Simulation summary

scalar-relativistic MP2 predicts that an isolated neutral Ba–Pb atom pair (lowest electronic state found, head-on collision, by centre-of-mass energy) (remark: not checked against measurements; less sure, as one determinant describes the pair poorly) has a minimum approach distance at an energy of 1000 eV of 0.795 Å. scalar-relativistic r2SCAN gives an isolated neutral Rh–Pt atom pair (lowest electronic state found, head-on collision, by centre-of-mass energy) (remark: not checked against measurements) a minimum approach distance at an energy of 300 eV of 0.966 Å, a minimum approach distance at an energy of 1000 eV of 0.736 Å and a minimum approach distance at an energy of 3000 eV of 0.541 Å. scalar-relativistic MP2 gives an isolated pair of neutral Nb and Rh atoms (lowest electronic state found, head-on collision, by centre-of-mass energy) (remark: not checked against measurements; far from CCSD(T), as second order isn't enough) a minimum approach distance at an energy of 10 eV of 1.464 Å and a minimum approach distance at an energy of 30 eV of 1.322 Å. scalar-relativistic MP2 gives an isolated neutral Rh–W atom pair (lowest electronic state found, head-on collision, by centre-of-mass energy) (remark: not checked against measurements; lacks spin-orbit coupling, which matters here; far from CCSD(T), as second order isn't enough) a minimum approach distance at an energy of 1 eV of 1.630 Å, a minimum approach distance at an energy of 3 eV of 1.596 Å and a minimum approach distance at an energy of 10 eV of 1.505 Å. scalar-relativistic MP2 gives an isolated neutral Ge–Pb atom pair (lowest electronic state found, head-on collision, by centre-of-mass energy) (remark: not checked against measurements) a minimum approach distance at an energy of 300 eV of 0.935 Å. scalar-relativistic LDA gives an isolated pair of neutral P and Hf atoms (lowest electronic state found, head-on collision, by centre-of-mass energy) (remark: not checked against measurements; lacks spin-orbit coupling, which matters here) a minimum approach distance at an energy of 1 eV of 1.675 Å, a minimum approach distance at an energy of 3 eV of 1.624 Å, a minimum approach distance at an energy of 10 eV of 1.491 Å, a minimum approach distance at an energy of 30 eV of 1.292 Å and a minimum approach distance at an energy of 100 eV of 1.033 Å. scalar-relativistic LDA gives an isolated neutral Si–S atom pair (lowest electronic state found, head-on collision, by centre-of-mass energy) (remark: not checked against measurements) a minimum approach distance at an energy of 1 eV of 1.441 Å, a minimum approach distance at an energy of 3 eV of 1.404 Å, a minimum approach distance at an energy of 10 eV of 1.307 Å, a minimum approach distance at an energy of 30 eV of 1.142 Å, a minimum approach distance at an energy of 100 eV of 0.869 Å and a minimum approach distance at an energy of 300 eV of 0.622 Å. scalar-relativistic CCSD(T) gives an isolated neutral O–Ca atom pair (lowest electronic state found, head-on collision, by centre-of-mass energy) (remark: not checked against measurements) a minimum approach distance at an energy of 3000 eV of 0.2175 Å. scalar-relativistic LDA gives an isolated neutral Mo–I atom pair (lowest electronic state found, head-on collision, by centre-of-mass energy) (remark: not checked against measurements) a minimum approach distance at an energy of 1 eV of 1.983 Å, a minimum approach distance at an energy of 3 eV of 1.909 Å, a minimum approach distance at an energy of 10 eV of 1.748 Å, a minimum approach distance at an energy of 30 eV of 1.526 Å, a minimum approach distance at an energy of 100 eV of 1.238 Å and a minimum approach distance at an energy of 300 eV of 0.967 Å. scalar-relativistic LDA gives an isolated pair of neutral Na and Pb atoms (lowest electronic state found, head-on collision, by centre-of-mass energy) (remark: not checked against measurements; lacks spin-orbit coupling, which matters here) a minimum approach distance at an energy of 1 eV of 2.043 Å, a minimum approach distance at an energy of 3 eV of 1.871 Å, a minimum approach distance at an energy of 10 eV of 1.595 Å, a minimum approach distance at an energy of 30 eV of 1.319 Å and a minimum approach distance at an energy of 100 eV of 1.037 Å. scalar-relativistic MP2 predicts that an isolated pair of neutral Mo and Tc atoms (lowest electronic state found, head-on collision, by centre-of-mass energy) (remark: not checked against measurements; less sure, as one determinant describes the pair poorly; far from CCSD(T), as second order isn't enough) has a minimum approach distance at an energy of 1 eV of 1.518 Å. scalar-relativistic r2SCAN predicts that an isolated neutral Br–Sn atom pair (lowest electronic state found, head-on collision, by centre-of-mass energy) (remark: not checked against measurements) has a minimum approach distance at an energy of 1000 eV of 0.672 Å and a minimum approach distance at an energy of 3000 eV of 0.474 Å. scalar-relativistic ωB97M-V predicts that an isolated pair of neutral Al and In atoms (lowest electronic state found, head-on collision, by centre-of-mass energy) (remark: not checked against measurements) has a minimum approach distance at an energy of 1000 eV of 0.532 Å and a minimum approach distance at an energy of 3000 eV of 0.360 Å. scalar-relativistic r2SCAN gives the isolated neutral Ar–Ar diatomic system (lowest electronic state found, head-on collision, by centre-of-mass energy) (remark: this method missed its lab check on noble gases' repulsion below 80 eV) a minimum approach distance at an energy of 1000 eV of 0.4555 Å and a minimum approach distance at an energy of 3000 eV of 0.2935 Å. scalar-relativistic ωB97M-V predicts that an isolated pair of neutral Ti and Ga atoms (lowest electronic state found, head-on collision, by centre-of-mass energy) (remark: not checked against measurements) has a minimum approach distance at an energy of 1 eV of 1.979 Å, a minimum approach distance at an energy of 3 eV of 1.814 Å, a minimum approach distance at an energy of 10 eV of 1.537 Å, a minimum approach distance at an energy of 30 eV of 1.270 Å, a minimum approach distance at an energy of 100 eV of 0.991 Å and a minimum approach distance at an energy of 300 eV of 0.743 Å. scalar-relativistic r2SCAN predicts that an isolated neutral Ru–In atom pair (lowest electronic state found, head-on collision, by centre-of-mass energy) (remark: not checked against measurements) has a minimum approach distance at an energy of 1 eV of 1.991 Å, a minimum approach distance at an energy of 3 eV of 1.894 Å, a minimum approach distance at an energy of 10 eV of 1.711 Å, a minimum approach distance at an energy of 30 eV of 1.481 Å, a minimum approach distance at an energy of 100 eV of 1.200 Å and a minimum approach distance at an energy of 300 eV of 0.943 Å. scalar-relativistic r2SCAN gives an isolated neutral Ba–Ir atom pair (lowest electronic state found, head-on collision, by centre-of-mass energy) (remark: not checked against measurements) a minimum approach distance at an energy of 300 eV of 1.020 Å, a minimum approach distance at an energy of 1000 eV of 0.770 Å and a minimum approach distance at an energy of 3000 eV of 0.568 Å. scalar-relativistic CCSD(T) predicts that an isolated neutral Be–C atom pair (lowest electronic state found, head-on collision, by centre-of-mass energy) (remark: not checked against measurements) has a minimum approach distance at an energy of 1 eV of 1.237 Å, a minimum approach distance at an energy of 3 eV of 1.149 Å, a minimum approach distance at an energy of 10 eV of 0.958 Å, a minimum approach distance at an energy of 30 eV of 0.715 Å, a minimum approach distance at an energy of 100 eV of 0.456 Å and a minimum approach distance at an energy of 300 eV of 0.2933 Å. scalar-relativistic LDA predicts that an isolated neutral Cr–Sb atom pair (lowest electronic state found, head-on collision, by centre-of-mass energy) (remark: not checked against measurements) has a minimum approach distance at an energy of 1 eV of 1.868 Å, a minimum approach distance at an energy of 3 eV of 1.784 Å, a minimum approach distance at an energy of 10 eV of 1.615 Å, a minimum approach distance at an energy of 30 eV of 1.390 Å, a minimum approach distance at an energy of 100 eV of 1.114 Å and a minimum approach distance at an energy of 300 eV of 0.853 Å. scalar-relativistic MP2 predicts that an isolated neutral Sc–Fe atom pair (lowest electronic state found, head-on collision, by centre-of-mass energy) (remark: not checked against measurements; far from CCSD(T), as second order isn't enough) has a minimum approach distance at an energy of 3 eV of 1.266 Å, a minimum approach distance at an energy of 10 eV of 1.198 Å and a minimum approach distance at an energy of 30 eV of 1.073 Å. scalar-relativistic PBE0 predicts that an isolated neutral F–I atom pair (lowest electronic state found, head-on collision, by centre-of-mass energy) (remark: not checked against measurements) has a minimum approach distance at an energy of 1 eV of 1.513 Å, a minimum approach distance at an energy of 3 eV of 1.454 Å, a minimum approach distance at an energy of 10 eV of 1.329 Å, a minimum approach distance at an energy of 30 eV of 1.163 Å, a minimum approach distance at an energy of 100 eV of 0.944 Å and a minimum approach distance at an energy of 300 eV of 0.716 Å. scalar-relativistic LDA gives an isolated pair of neutral Se and Te atoms (lowest electronic state found, head-on collision, by centre-of-mass energy) (remark: not checked against measurements) a minimum approach distance at an energy of 1000 eV of 0.671 Å and a minimum approach distance at an energy of 3000 eV of 0.4735 Å. scalar-relativistic ωB97M-V predicts that an isolated neutral Se–Rh atom pair (lowest electronic state found, head-on collision, by centre-of-mass energy) (remark: not checked against measurements) has a minimum approach distance at an energy of 1 eV of 1.741 Å, a minimum approach distance at an energy of 3 eV of 1.677 Å, a minimum approach distance at an energy of 10 eV of 1.538 Å, a minimum approach distance at an energy of 30 eV of 1.350 Å, a minimum approach distance at an energy of 100 eV of 1.111 Å and a minimum approach distance at an energy of 300 eV of 0.883 Å. scalar-relativistic r2SCAN predicts that an isolated pair of neutral Kr and Tl atoms (lowest electronic state found, head-on collision, by centre-of-mass energy) (remark: not checked against measurements; lacks spin-orbit coupling, which matters here) has a minimum approach distance at an energy of 1 eV of 2.531 Å, a minimum approach distance at an energy of 3 eV of 2.226 Å, a minimum approach distance at an energy of 10 eV of 1.872 Å, a minimum approach distance at an energy of 30 eV of 1.555 Å and a minimum approach distance at an energy of 100 eV of 1.231 Å. scalar-relativistic LDA gives an isolated neutral Br–Ta atom pair (lowest electronic state found, head-on collision, by centre-of-mass energy) (remark: not checked against measurements; lacks spin-orbit coupling, which matters here) a minimum approach distance at an energy of 1 eV of 1.790 Å, a minimum approach distance at an energy of 3 eV of 1.733 Å, a minimum approach distance at an energy of 10 eV of 1.604 Å, a minimum approach distance at an energy of 30 eV of 1.414 Å and a minimum approach distance at an energy of 100 eV of 1.156 Å. scalar-relativistic CCSD(T) gives an isolated neutral O–Pb atom pair (lowest electronic state found, head-on collision, by centre-of-mass energy) (remark: not checked against measurements; lacks spin-orbit coupling, which matters here) a minimum approach distance at an energy of 1 eV of 1.494 Å, a minimum approach distance at an energy of 3 eV of 1.451 Å, a minimum approach distance at an energy of 10 eV of 1.346 Å, a minimum approach distance at an energy of 30 eV of 1.187 Å and a minimum approach distance at an energy of 100 eV of 0.952 Å. scalar-relativistic PBE0 predicts that an isolated neutral Sc–Tc atom pair (lowest electronic state found, head-on collision, by centre-of-mass energy) (remark: not checked against measurements) has a minimum approach distance at an energy of 1000 eV of 0.578 Å and a minimum approach distance at an energy of 3000 eV of 0.3972 Å. scalar-relativistic ωB97M-V predicts that an isolated pair of neutral V and Mn atoms (lowest electronic state found, head-on collision, by centre-of-mass energy) (remark: not checked against measurements) has a minimum approach distance at an energy of 1000 eV of 0.507 Å and a minimum approach distance at an energy of 3000 eV of 0.3414 Å. scalar-relativistic ωB97M-V gives an isolated neutral C–Ne atom pair (lowest electronic state found, head-on collision, by centre-of-mass energy) (remark: not checked against measurements) a minimum approach distance at an energy of 1 eV of 1.644 Å, a minimum approach distance at an energy of 3 eV of 1.341 Å, a minimum approach distance at an energy of 10 eV of 1.030 Å, a minimum approach distance at an energy of 30 eV of 0.806 Å, a minimum approach distance at an energy of 100 eV of 0.594 Å and a minimum approach distance at an energy of 300 eV of 0.4197 Å. scalar-relativistic CCSD(T) predicts that an isolated neutral Na–Ni atom pair (lowest electronic state found, head-on collision, by centre-of-mass energy) (remark: not checked against measurements; less sure, as one determinant describes the pair poorly) has a minimum approach distance at an energy of 30 eV of 1.090 Å. scalar-relativistic Hartree-Fock gives an isolated neutral Ar–Hf atom pair (lowest electronic state found, head-on collision, by centre-of-mass energy) (remark: not checked against measurements; lacks spin-orbit coupling, which matters here) a minimum approach distance at an energy of 1 eV of 2.577 Å, a minimum approach distance at an energy of 3 eV of 2.126 Å, a minimum approach distance at an energy of 10 eV of 1.752 Å, a minimum approach distance at an energy of 30 eV of 1.433 Å and a minimum approach distance at an energy of 100 eV of 1.098 Å. scalar-relativistic r2SCAN gives an isolated neutral Ar–Te atom pair (lowest electronic state found, head-on collision, by centre-of-mass energy) (remark: not checked against measurements) a minimum approach distance at an energy of 1000 eV of 0.598 Å and a minimum approach distance at an energy of 3000 eV of 0.403 Å.